Calculated properties

r²SCAN+U+rVV10 run on KCd2MnBr8 [P-1] finished: CBM effective mass = 4.00 mₑ
r²SCAN+rVV10 run on C4H7AgN2O3 [C2221] finished: CBM effective mass = 4.10 mₑ